Computed values

cubic YNiSb (110) on a SiC (110) (F-43m) substrate by r2SCAN+rVV10 => ideal work of separation (W_sep) 2.62 J/m2, minimum atom–atom distance between film and substrate 1.99 Å, dipole potential step across the interface -1.49 eV
antimonene on In2Se3-tet by r2SCAN+rVV10 with HSE06 band edges => conduction band discontinuity ΔE_c (positive if higher in antimonene) 0.514 eV